Simulation summary

Compound	Symmetry	Theory	Interband ε2 (0.5 eV)	Interband ε2 (0.75 eV)	Interband ε2 (1 eV)	Interband ε2 (1.25 eV)	Interband ε2 (1.5 eV)	Interband ε2 (2 eV)
Ca₃Y₃MgSe₈	R-3m	r2SCAN+rVV10	0.11	0.03	0.01	0.23	0.74	0.13